Calculated properties

HSE06 gives a (001)-oriented surface of magnesium phosphide (MgP4) [No. 14] (Mg-terminated, with P beneath, from the bulk band edges) an ionization potential of 4.34 eV. HSE06 predicts that the Mg(NO3)2·2H2O(001) surface [No. 14] (O-terminated, with a half layer of O and N beneath, from the bulk band edges) has an ionization potential of 9.35 eV. r²SCAN gives the CuGaSeS(011) surface [No. 24] (Cu-terminated, with Se beneath, from the bulk band edges) an ionization potential of 5.06 eV. r²SCAN+rVV10 gives a (001)-oriented surface of cesium silver oxide (CsAgO) [No. 139] (CsAgO-terminated, with CsAgO beneath, from the bulk band edges) an ionization potential of 3.79 eV. r²SCAN predicts that the (101) surface of RbUO3Cl [P21/m] (ending in Cl (out of UCl) over O, U (out of UCl) and O, from the bulk band edges) has an ionization potential of 7.52 eV. HSE06 predicts that the (001) surface of NaNbO2F2 [P21/c] (ending in O over NaF, from the bulk band edges) has an ionization potential of 8.97 eV. r²SCAN gives the (10-10) surface of KAsF6 [R-3m] (ending in F (out of 3 F) over 2 F (out of 3 F) and KAs, from the bulk band edges) an ionization potential of 10.06 eV. HSE06 gives the CdIn4P4S(01-120) surface [No. 160] (CdIn4P4S-terminated, with CdIn4P4S beneath, from the bulk band edges) an ionization potential of 5.51 eV.